tetragonal IrWO5 (I4mm) by PBE -> V/N 17.2 Å3/atom
tetragonal ZrHfO4 (I-4m2) by MACE-MPA-0+D3(BJ) (machine-learned potential) -> V/N 14.4 Å3/atom